Computed values

α-tin, substitutional Ir dopant (Ir(Sn)), sublattice concentration 1/32 by HSE06 => N(E) within ~0.4 eV of E_F 0.172 states/eV per atom